We ran rMS-RPBEl on WV₃Si₂C₆ (space group P3m1) (P3m1 chemical order, 17% hetero-pairs) (remark: doubtful: it includes the strain energy of another functional's geometry) and found that its energy relative to the P3m1 ordering with 0% unlike pairs is -10.17 meV atom⁻¹.